Relaxed structures from a DFT study of the etch step H2O2(g) → H2O (near the surface, with no covalent bond to it) + O (on the site's neighbour Si and a further C), with the surface's Si-C parted (the first reaction of H2O2 near the C-Si back bond of (*Si)3CH) on 4H-SiC(000-1), with one H on each top C atom

They can include metastable forms, forms that only their symmetry keeps from distorting, and reference structures, such as a clean host or a free molecule. Many lattices were held, and may come from another functional. Learned potentials proposed many of the starting structures, and made any amorphous part.

A slab (48 C, 26 H, 2 O and 48 Si atoms), relaxed in r2SCAN+rVV10 with the first 36 atoms held:
124
Lattice="10.6518 0 0 -5.3259 9.2248 0 0 0 27.5" pbc="T T F"
H 0 0 6
H 5.326 0 6
H 2.663 1.537 6
H 7.989 1.537 6
H 0 3.075 6
H 5.326 3.075 6
H -2.663 4.612 6
H 2.663 4.612 6
H 0 6.15 6
H 5.326 6.15 6
H -2.663 7.687 6
H 2.663 7.687 6
Si 0 0 7.491
Si 5.326 0 7.491
Si 2.663 1.537 7.491
Si 7.989 1.537 7.491
Si 0 3.075 7.491
Si 5.326 3.075 7.491
Si -2.663 4.612 7.491
Si 2.663 4.612 7.491
Si 0 6.15 7.491
Si 5.326 6.15 7.491
Si -2.663 7.687 7.491
Si 2.663 7.687 7.491
C 3.551 0 8.114
C 8.877 0 8.114
C 0.888 1.537 8.114
C 6.214 1.537 8.114
C -1.775 3.075 8.114
C 3.551 3.075 8.114
C 0.888 4.612 8.114
C 6.213 4.612 8.114
C -1.775 6.15 8.114
C 3.551 6.15 8.114
C -4.438 7.687 8.114
C 0.888 7.687 8.114
Si 3.551 0 10.004
Si 8.877 0 10.005
Si 0.888 1.538 10.005
Si 6.214 1.538 10.005
Si -1.775 3.075 10.005
Si 3.551 3.075 10.005
Si 0.888 4.612 10.005
Si 6.214 4.613 10.005
Si -1.775 6.15 10.005
Si 3.551 6.15 10.004
Si -4.438 7.688 10.004
Si 0.887 7.687 10.005
C 0 0 10.64
C 5.326 0 10.638
C 2.663 1.538 10.639
C 7.989 1.538 10.639
C 0 3.075 10.639
C 5.327 3.075 10.639
C -2.663 4.612 10.639
C 2.663 4.612 10.639
C 0 6.15 10.639
C 5.326 6.15 10.638
C -2.663 7.688 10.639
C 2.663 7.687 10.639
Si 0.001 0 12.522
Si 5.325 0.001 12.521
Si 2.663 1.538 12.522
Si 7.989 1.538 12.523
Si 0 3.075 12.523
Si 5.326 3.075 12.523
Si -2.663 4.612 12.522
Si 2.664 4.612 12.521
Si 5.325 6.15 12.52
Si 0.001 6.15 12.522
Si -2.662 7.688 12.521
Si 2.664 7.687 12.521
C 7.101 0 13.149
C -3.551 6.15 13.148
C 1.776 0 13.153
C -0.887 1.538 13.153
C 4.438 1.538 13.152
C 1.775 3.075 13.154
C 7.102 3.075 13.157
C -0.887 4.613 13.154
C 4.438 4.613 13.151
C 1.776 6.15 13.152
C -0.887 7.688 13.153
C 4.439 7.687 13.152
Si 1.776 0 15.043
Si -0.885 1.536 15.043
Si 4.439 1.539 15.043
Si 1.777 3.076 15.045
Si 7.095 3.075 15.049
Si -0.886 4.614 15.045
Si 4.439 4.612 15.043
Si 1.777 6.15 15.041
Si 7.098 6.152 15.036
Si -0.887 7.689 15.043
Si 4.439 7.686 15.044
Si 1.773 9.223 15.037
C 0.001 0 15.639
C 5.327 0.001 15.638
C 2.663 1.537 15.641
C 7.99 1.534 15.638
C -0.001 3.075 15.642
C 5.323 3.075 15.642
C -2.663 4.616 15.641
C 2.664 4.613 15.64
C 5.327 6.149 15.638
C 0.002 6.151 15.638
C -2.663 7.685 15.638
C 2.663 7.689 15.636
H 0.002 0 16.742
H 5.332 0.007 16.742
H 2.668 1.538 16.744
H 7.988 1.477 16.74
H 0.002 3.073 16.746
H 5.316 3.078 16.744
H 2.671 4.613 16.744
H -2.675 4.689 16.743
H 5.334 6.138 16.74
H 0.013 6.155 16.741
H -2.668 7.678 16.741
H 2.659 7.691 16.739
H 7.65 3.152 17.923
O 7.172 3.02 18.758
O 6.564 4.333 18.916
H 6.984 4.612 19.741

A slab (48 C, 26 H, 2 O and 48 Si atoms), relaxed in r2SCAN+rVV10 with the first 36 atoms held:
124
Lattice="10.6518 0 0 -5.3259 9.2248 0 0 0 27.5" pbc="T T F"
H 0 0 6
H 5.326 0 6
H 2.663 1.537 6
H 7.989 1.537 6
H 0 3.075 6
H 5.326 3.075 6
H -2.663 4.612 6
H 2.663 4.612 6
H 0 6.15 6
H 5.326 6.15 6
H -2.663 7.687 6
H 2.663 7.687 6
Si 0 0 7.491
Si 5.326 0 7.491
Si 2.663 1.537 7.491
Si 7.989 1.537 7.491
Si 0 3.075 7.491
Si 5.326 3.075 7.491
Si -2.663 4.612 7.491
Si 2.663 4.612 7.491
Si 0 6.15 7.491
Si 5.326 6.15 7.491
Si -2.663 7.687 7.491
Si 2.663 7.687 7.491
C 3.551 0 8.114
C 8.877 0 8.114
C 0.888 1.537 8.114
C 6.214 1.537 8.114
C -1.775 3.075 8.114
C 3.551 3.075 8.114
C 0.888 4.612 8.114
C 6.213 4.612 8.114
C -1.775 6.15 8.114
C 3.551 6.15 8.114
C -4.438 7.687 8.114
C 0.888 7.687 8.114
Si 3.554 0.001 10.001
Si 8.875 0.003 10.01
Si 0.889 1.539 10.002
Si 6.217 1.538 10.011
Si 3.555 3.075 10.005
Si 8.874 3.073 10.011
Si 0.885 4.611 10.001
Si 6.214 4.612 10.005
Si -1.777 6.146 10.005
Si 3.549 6.15 9.999
Si -4.438 7.689 9.999
Si 0.886 7.687 10.002
C 0.001 0.002 10.634
C 5.328 0.001 10.639
C 2.666 1.539 10.632
C -0.001 3.073 10.639
C 2.661 4.611 10.628
C -0.003 6.149 10.632
C 5.325 6.152 10.626
C -2.66 7.688 10.628
C 2.661 7.687 10.634
C 7.987 1.542 10.665
C 5.335 3.076 10.652
C 7.984 4.606 10.651
Si 5.328 0.001 12.522
Si 2.666 1.541 12.511
Si -0.001 3.074 12.522
Si 5.328 3.075 12.544
Si -2.662 4.612 12.543
Si 2.656 4.61 12.504
Si -0.004 6.149 12.511
Si 5.323 6.156 12.501
Si -2.657 7.692 12.503
Si 2.662 7.681 12.512
Si -5.32 9.223 12.512
Si 7.991 1.536 12.566
C 1.786 0.002 13.129
C 4.438 1.538 13.148
C 1.774 3.073 13.145
C -0.887 4.613 13.147
C 4.429 4.625 13.131
C 1.769 6.142 13.13
C -3.557 6.166 13.13
C -0.885 7.689 13.146
C 4.438 7.688 13.131
C -0.88 1.531 13.162
C 1.777 9.215 13.163
C 7.106 3.068 13.25
Si 1.817 0.002 15.012
Si -0.802 1.479 15.05
Si 4.438 1.559 15.035
Si 1.757 3.071 15.038
Si -0.906 4.621 15.035
Si 4.375 4.659 15.012
Si 1.752 6.114 15.013
Si -3.557 6.229 15.011
Si -0.876 7.697 15.038
Si 4.447 7.675 15.014
Si 1.786 9.123 15.049
Si 6.982 3.287 15.154
C 5.343 0.024 15.638
C 2.663 1.543 15.625
C -0.029 3.073 15.636
C 5.214 3.15 15.622
C 2.622 4.606 15.625
C -2.672 4.75 15.623
C -0.005 6.152 15.625
C 5.321 6.16 15.61
C 2.674 7.597 15.603
C -2.637 7.721 15.624
C -5.253 9.171 15.604
C 8.229 1.121 15.927
O 7.555 2.289 16.354
H 5.338 0.02 16.74
H 2.655 1.526 16.728
H -0.03 3.08 16.739
H 5.191 3.151 16.723
H 2.635 4.623 16.726
H -2.649 4.785 16.723
H 0.007 6.138 16.728
H 5.32 6.165 16.713
H 2.666 7.597 16.705
H -2.66 7.712 16.726
H -5.249 9.183 16.705
H 8.537 0.591 16.84
H 8.412 2.877 17.802
O -1.663 3.18 18.533
H 8.513 2.954 19.337

A slab (48 C, 26 H, 2 O and 48 Si atoms), relaxed in r2SCAN+rVV10 with the first 36 atoms held:
124
Lattice="10.6518 0 0 -5.3259 9.2248 0 0 0 27.5" pbc="T T F"
H 0 0 6
H 5.326 0 6
H 2.663 1.537 6
H 7.989 1.537 6
H 0 3.075 6
H 5.326 3.075 6
H -2.663 4.612 6
H 2.663 4.612 6
H 0 6.15 6
H 5.326 6.15 6
H -2.663 7.687 6
H 2.663 7.687 6
Si 0 0 7.491
Si 5.326 0 7.491
Si 2.663 1.537 7.491
Si 7.989 1.537 7.491
Si 0 3.075 7.491
Si 5.326 3.075 7.491
Si -2.663 4.612 7.491
Si 2.663 4.612 7.491
Si 0 6.15 7.491
Si 5.326 6.15 7.491
Si -2.663 7.687 7.491
Si 2.663 7.687 7.491
C 3.551 0 8.114
C 8.877 0 8.114
C 0.888 1.537 8.114
C 6.214 1.537 8.114
C -1.775 3.075 8.114
C 3.551 3.075 8.114
C 0.888 4.612 8.114
C 6.213 4.612 8.114
C -1.775 6.15 8.114
C 3.551 6.15 8.114
C -4.438 7.687 8.114
C 0.888 7.687 8.114
Si 3.551 0 10.005
Si 8.877 0 10.005
Si 0.888 1.537 10.004
Si 6.214 1.538 10.005
Si -1.775 3.075 10.005
Si 3.551 3.075 10.005
Si 0.888 4.612 10.005
Si 6.214 4.612 10.005
Si -1.775 6.149 10.005
Si 3.551 6.15 10.005
Si -4.438 7.687 10.005
Si 0.888 7.687 10.004
C 0 0 10.638
C 5.326 0 10.639
C 2.663 1.537 10.638
C 7.989 1.538 10.639
C 0.001 3.075 10.638
C 5.326 3.075 10.64
C -2.663 4.612 10.639
C 2.664 4.612 10.64
C 5.326 6.149 10.639
C 0 6.15 10.638
C -2.663 7.687 10.639
C 2.663 7.687 10.638
Si 0 0.001 12.52
Si 2.662 1.537 12.521
Si 7.989 1.538 12.523
Si 0.001 3.074 12.52
Si 5.327 3.075 12.523
Si -2.663 4.612 12.523
Si 2.664 4.612 12.523
Si 0.001 6.15 12.521
Si 5.327 6.15 12.523
Si -2.663 7.687 12.522
Si 2.662 7.687 12.521
Si 0.001 9.224 12.521
C 4.438 1.537 13.15
C -0.886 4.612 13.148
C 4.438 7.687 13.149
C 1.775 0 13.151
C 7.101 0 13.152
C -0.887 1.537 13.151
C 1.776 3.075 13.152
C 7.101 3.075 13.156
C 4.44 4.612 13.158
C -3.551 6.15 13.155
C 1.776 6.15 13.152
C -0.887 7.687 13.153
Si 1.775 -0.001 15.041
Si 7.103 0 15.043
Si -0.887 1.537 15.042
Si 4.437 1.534 15.037
Si 1.774 3.074 15.042
Si 7.107 3.072 15.048
Si -0.886 4.612 15.035
Si 4.434 4.612 15.049
Si 1.774 6.15 15.043
Si -3.546 6.151 15.046
Si -0.887 7.687 15.044
Si 4.437 7.69 15.037
C 5.327 0.001 15.638
C 2.663 1.537 15.634
C 7.991 1.535 15.64
C -0.001 3.075 15.636
C 5.326 3.072 15.643
C -2.658 4.613 15.637
C 2.66 4.611 15.642
C -0.001 6.149 15.636
C 5.325 6.152 15.643
C -2.662 7.689 15.641
C 2.664 7.686 15.637
C -5.325 9.224 15.636
H 5.327 0.005 16.742
H 2.657 1.534 16.737
H 7.991 1.548 16.742
H 5.307 3.012 16.745
H -0.008 3.081 16.739
H -2.613 4.612 16.737
H 2.655 4.61 16.745
H -0.004 6.143 16.739
H 5.306 6.209 16.745
H -2.664 7.686 16.744
H 2.668 7.687 16.74
H 5.326 9.222 16.739
H 6.089 4.559 17.696
O 6.31 4.625 18.641
O 7.133 3.434 18.794
H 6.572 2.915 19.386

A slab (48 C, 26 H, 2 O and 48 Si atoms), relaxed in r2SCAN+rVV10 with the first 36 atoms held:
124
Lattice="10.6518 0 0 -5.3259 9.2248 0 0 0 27.5" pbc="T T F"
H 0 0 6
H 5.326 0 6
H 2.663 1.537 6
H 7.989 1.537 6
H 0 3.075 6
H 5.326 3.075 6
H -2.663 4.612 6
H 2.663 4.612 6
H 0 6.15 6
H 5.326 6.15 6
H -2.663 7.687 6
H 2.663 7.687 6
Si 0 0 7.491
Si 5.326 0 7.491
Si 2.663 1.537 7.491
Si 7.989 1.537 7.491
Si 0 3.075 7.491
Si 5.326 3.075 7.491
Si -2.663 4.612 7.491
Si 2.663 4.612 7.491
Si 0 6.15 7.491
Si 5.326 6.15 7.491
Si -2.663 7.687 7.491
Si 2.663 7.687 7.491
C 3.551 0 8.114
C 8.877 0 8.114
C 0.888 1.537 8.114
C 6.214 1.537 8.114
C -1.775 3.075 8.114
C 3.551 3.075 8.114
C 0.888 4.612 8.114
C 6.213 4.612 8.114
C -1.775 6.15 8.114
C 3.551 6.15 8.114
C -4.438 7.687 8.114
C 0.888 7.687 8.114
Si 3.551 0 10.005
Si 8.877 0 10.004
Si 0.888 1.537 10.005
Si 6.214 1.537 10.005
Si -1.775 3.075 10.005
Si 3.551 3.075 10.004
Si 0.888 4.612 10.005
Si 6.214 4.612 10.005
Si -1.775 6.15 10.005
Si 3.551 6.15 10.005
Si -4.438 7.687 10.005
Si 0.888 7.687 10.005
C 0 0 10.638
C 5.326 0 10.639
C 2.663 1.538 10.638
C 7.989 1.537 10.638
C 0 3.075 10.639
C 5.326 3.075 10.638
C -2.663 4.613 10.64
C 2.663 4.612 10.639
C 0 6.15 10.639
C 5.327 6.15 10.64
C -2.663 7.687 10.639
C 2.663 7.687 10.639
Si 5.327 0 12.522
Si 10.651 0 12.521
Si 2.663 1.538 12.521
Si 7.989 1.537 12.522
Si 0.001 3.074 12.522
Si 5.325 3.075 12.521
Si -2.662 4.612 12.523
Si 2.664 4.612 12.522
Si 0.001 6.149 12.522
Si 5.326 6.15 12.523
Si -2.663 7.687 12.522
Si 2.663 7.687 12.522
C 1.775 0.001 13.148
C 7.101 0 13.153
C -0.888 1.537 13.152
C 4.438 1.537 13.153
C 1.776 3.075 13.153
C 7.101 3.075 13.15
C -0.887 4.612 13.153
C 4.439 4.612 13.153
C 1.775 6.149 13.153
C -3.549 6.15 13.157
C -0.887 7.687 13.152
C 4.438 7.687 13.152
Si 1.772 0.002 15.035
Si -0.887 1.535 15.044
Si 4.439 1.537 15.044
Si 1.776 3.075 15.044
Si 7.099 3.072 15.039
Si -0.886 4.611 15.043
Si 4.438 4.613 15.044
Si 1.777 6.15 15.044
Si 7.095 6.149 15.049
Si -0.885 7.688 15.041
Si 4.439 7.687 15.044
Si 1.777 9.223 15.044
C 0.001 -0.001 15.637
C 5.326 -0.001 15.639
C 2.663 1.535 15.638
C 7.989 1.537 15.637
C 0 3.074 15.64
C 5.326 3.075 15.638
C 2.663 4.611 15.64
C 7.989 4.609 15.641
C 0 6.149 15.64
C 5.323 6.149 15.643
C -2.662 7.691 15.639
C 2.664 7.687 15.64
H 2.658 1.53 16.741
H 7.988 1.538 16.741
H 0 3.075 16.743
H 5.33 3.08 16.741
H 2.667 4.613 16.743
H 7.988 4.561 16.743
H 0.004 6.15 16.743
H 5.314 6.152 16.745
H 2.67 7.686 16.744
H -2.662 7.773 16.739
H -5.315 9.21 16.74
H 0.001 9.221 16.743
H -3.024 6.325 17.878
O -3.468 6.179 18.73
O -4.242 7.407 18.828
H -3.817 7.812 19.597

A slab (48 C, 26 H, 2 O and 48 Si atoms), relaxed in r2SCAN+rVV10 with the first 36 atoms held:
124
Lattice="10.6518 0 0 -5.3259 9.2248 0 0 0 27.5" pbc="T T F"
H 0 0 6
H 5.326 0 6
H 2.663 1.537 6
H 7.989 1.537 6
H 0 3.075 6
H 5.326 3.075 6
H -2.663 4.612 6
H 2.663 4.612 6
H 0 6.15 6
H 5.326 6.15 6
H -2.663 7.687 6
H 2.663 7.687 6
Si 0 0 7.491
Si 5.326 0 7.491
Si 2.663 1.537 7.491
Si 7.989 1.537 7.491
Si 0 3.075 7.491
Si 5.326 3.075 7.491
Si -2.663 4.612 7.491
Si 2.663 4.612 7.491
Si 0 6.15 7.491
Si 5.326 6.15 7.491
Si -2.663 7.687 7.491
Si 2.663 7.687 7.491
C 3.551 0 8.114
C 8.877 0 8.114
C 0.888 1.537 8.114
C 6.214 1.537 8.114
C -1.775 3.075 8.114
C 3.551 3.075 8.114
C 0.888 4.612 8.114
C 6.213 4.612 8.114
C -1.775 6.15 8.114
C 3.551 6.15 8.114
C -4.438 7.687 8.114
C 0.888 7.687 8.114
Si 3.551 0 10.005
Si 8.877 0 10.005
Si 0.888 1.537 10.005
Si 6.214 1.537 10.005
Si -1.775 3.075 10.005
Si 3.551 3.075 10.005
Si 0.888 4.612 10.005
Si 6.214 4.612 10.005
Si -1.775 6.15 10.005
Si 3.551 6.15 10.005
Si -4.438 7.687 10.005
Si 0.888 7.687 10.005
C 0 0 10.639
C 5.326 0 10.638
C 2.663 1.537 10.639
C 7.989 1.538 10.639
C 0 3.075 10.638
C 5.326 3.075 10.639
C -2.663 4.612 10.639
C 2.663 4.612 10.639
C 0 6.15 10.639
C 5.326 6.15 10.639
C -2.663 7.687 10.639
C 2.663 7.687 10.639
Si 0 0 12.522
Si 2.663 1.537 12.521
Si 7.989 1.537 12.523
Si 0 3.074 12.521
Si 5.326 3.075 12.522
Si -2.663 4.613 12.523
Si 2.663 4.612 12.522
Si 0 6.15 12.522
Si 5.326 6.15 12.522
Si -2.662 7.688 12.522
Si 2.663 7.687 12.522
Si 0.001 9.224 12.521
C 1.776 0 13.153
C 7.101 -0.001 13.151
C -0.887 1.537 13.152
C 4.438 1.537 13.15
C 1.776 3.075 13.153
C 7.101 3.076 13.156
C -0.887 4.612 13.151
C 4.438 4.612 13.152
C -3.55 6.15 13.153
C 1.775 6.15 13.152
C -0.887 7.687 13.153
C 4.439 7.687 13.153
Si 1.775 0 15.044
Si 7.101 0 15.042
Si -0.887 1.537 15.042
Si 4.439 1.533 15.039
Si 1.775 3.075 15.043
Si 7.104 3.071 15.047
Si -0.884 4.612 15.041
Si 4.436 4.615 15.042
Si -3.551 6.152 15.043
Si 1.775 6.151 15.043
Si -0.886 7.688 15.045
Si 4.437 7.688 15.044
C 0.001 0 15.64
C 5.327 0 15.638
C 2.665 1.537 15.639
C 7.991 1.534 15.639
C 0 3.074 15.639
C 5.323 3.074 15.641
C -2.661 4.613 15.643
C 2.662 4.613 15.638
C 0 6.149 15.639
C 5.326 6.15 15.64
C -2.662 7.687 15.64
C 2.663 7.688 15.64
H -0.002 0.002 16.743
H 5.338 0.013 16.741
H 2.67 1.536 16.743
H 7.998 1.514 16.741
H -0.006 3.075 16.742
H 5.269 3.052 16.743
H -2.629 4.644 16.746
H 2.657 4.617 16.741
H 0 6.147 16.742
H 5.325 6.151 16.743
H -2.663 7.687 16.743
H 2.659 7.694 16.743
H 6.877 3.252 17.906
O 6.403 1.679 18.833
O 7.113 2.948 18.798
H 5.723 1.88 19.491
